Simulation summary

With DFT-HSE06, we obtain for silicon dangling bond with two Si neighbors and one O neighbor, near the interface between Si(001) and SiO$_2$ (1.2 Å into the Si from interface 1, total charge +1, reaction: Si-H + H in a bond of the channel → bare Si + H2) (remark: one path at one site in one model; this method missed its lab check) a transition-state energy relative to the isolated neutral dangling bond, gas-phase H$_2$ and a hole at the Si valence-band maximum of 0.44 eV and a final-state energy relative to the isolated neutral dangling bond, gas-phase H$_2$ and a hole at the Si VBM of -0.33 eV.